DFT results

| Formula | Space group | Case | experimental value | Method | Remark | Highest-frequency Γ mode without LO–TO splitting [1/cm] |
|---|---|---|---|---|---|---|
| hexagonal Au1 Cr1 O2 | No. 194 | - | - | HISS | not the ground state; without LO-TO splitting | 740 |
| M'-YTaO$_{4}$ | No. 13 | [010]–[100] shear strain: +3% | unstrained YTaO4 (M' (modified monoclinic), P2/c): highest zone-centre phonon = 818 cm⁻¹ (powder, Raman-active modes only, Raman spectroscopy) | HSE06 | without LO-TO splitting | 828 |